DFT results

With DFT-HSE06, we obtain for a B_Hf center in amorphous O0.6667Hf0.3333 (remark: this method missed its lab check; a learned potential made the glass; only 3 of 6 sites gave a value) a spread (1σ) across sites of the vertical defect level above Ev for charge 0 to -1 of 0.28 eV.